Simulation summary

r²SCAN gives Si4GeC3 in P-43m (remark: doubtful: it includes the strain energy of another functional's geometry) a ΔE_f of 0.2 eV per atom.
PET-OMat-S (machine-learned potential) gives W2Nb2Se3STe4 in P3m1, #156 (remark: doubtful: it includes the strain energy of another functional's geometry) a ΔE_f of -0.5 eV per atom.